* NaAgFe2S4 [Pc]: r²SCAN net spin moment 1.2 μ_B/atom
* Gd2Ni2O5 [P21/c]: r2SCAN+U (remark: the magnetic order is undecided) net spin moment 0.4 μ_B/atom
* Mo$_5$NiP$_2$ [P4$_2$]: r2SCAN+rVV10 net spin moment 0.0 μ_B/atom
* Y3TiPd12 [Im-3m]: r²SCAN net spin moment 0.0 μ_B/atom